monolayer SnSe in the SnS structure, +2% zigzag strain, transverse lattice parameter fixed, optimized from a polar starting geometry; PBEsol (remark: not checked against measurements; the polar form is unstable; another form is lower than the polar one); normal component of the 2D stress tensor along armchair (tension-positive convention) 0.49 N/m; 2D normal stress along the zigzag axis (tension positive, compression negative) 0.98 N/m
SnS-structured SnS in the monolayer limit, under -4% biaxial strain, relaxed from a polar initial structure; r2SCAN (remark: not checked against measurements); normal component of the 2D stress tensor along armchair (tension-positive convention) -1.32 N/m; 2D normal stress along the zigzag axis (tension positive, compression negative) -2.61 N/m
an SnS-type monolayer of GeS, at +2% strain along the armchair axis with the other axis held, relaxed from a polar start; r2SCAN (remark: not checked against measurements); normal component of the 2D stress tensor along armchair (tension-positive convention) 0.31 N/m; 2D normal stress along the zigzag axis (tension positive, compression negative) 0.30 N/m
monolayer SnTe in the SnS structure, under +2% biaxial strain, relaxed from a polar initial structure; LDA (remark: not checked against measurements); normal component of the 2D stress tensor along armchair (tension-positive convention) 1.18 N/m; 2D normal stress along the zigzag axis (tension positive, compression negative) 1.35 N/m